free-standing (101) slab of tetragonal (P42/nmc) HfO2 with 3 cation layers, indexed with a = 3.6 Å, b = 3.6 Å, c = 5.2 Å, coverage of 4 H2O per 45 Å² on each surface | r2SCAN on r2SCAN+rVV10 geometries (remark: not checked against measurements; it may have no barrier to the lower form; only metastable) | excess energy over the bulk monoclinic (P21/c) polymorph and free H2O molecules at 0 K -4.7 meV per cation
M-phase (P21/c) ZrO2 (-111) film with 5 layers of metal ions and vacuum on both sides, double-sided H2O adsorption, 6 per side per 44 Å² cell | one-shot HSE06 on r2SCAN+rVV10 orbitals and geometries (remark: not checked against measurements) | excess energy over the bulk monoclinic (P21/c) polymorph and free H2O molecules at 0 K -178.3 meV per cation
unsupported (100) nanosheet comprising 8 cationic layers of orthorhombic Pca21-Hf0.5Zr0.5O2, spontaneous polarization along c, Hf/Zr/Hf/Zr plane sequence, top and bottom surfaces each with 2 H2O added per 26 Å² | LDA on r2SCAN+rVV10 geometries (remark: not checked against measurements) | excess energy over the bulk monoclinic (P21/c) polymorph and free H2O molecules at 0 K -51.7 meV per cation | energy of the parent bulk crystal relative to the bulk monoclinic (P21/c) phase 43.3 meV per cation